Calculations on substitutional Co on Ir sites at the IrAl(110)/O-terminated α-quartz SiO2(0001) coincidence interface (1.27 nm² of interface per solute atom, surface cell ratio 10:6, relative rotation 0°, residual SiO2 strain 1.4% / -0.6%) with r2SCAN meta-GGA (remark: not checked against measurements; an idealized interface, with no sites tried inside the SiO2; the partner has distorted; the host has moments that may be an artifact) yield an energy of the solute at its most stable segregation site minus that on a substitutional site in bulk IrAl of -1.17 eV.